Simulation summary

crystal & case & functional & remark & result \\
\hline
monoclinic gallia & vanadium-on-Ga substitution, on Ga bonded to 4 O at 1.84 Å on average, magnetization 0 μB per cell at charge +2 and 1 μB per cell at charge +1, not the lowest-energy form at charge +1 & HISS & this method missed its lab check & (2+/+) CTL above the VBM 2.11 eV; (2+/+) CTL below the CBM 3.28 eV \\
substrate-free GeO2 film (tetragonal rutile, P42/mnm) with (101) orientation and 10 layers of cations & nothing adsorbed on either face & r2SCAN+rVV10 & not checked against measurements & surface energy (mean of both faces) 2.06 J/m2; excess energy over the rutile-type (P42/mnm) bulk crystal 298.4 meV per cation; vacuum-level difference ΔE_vac between the two sides (absolute value) 0.01 eV \\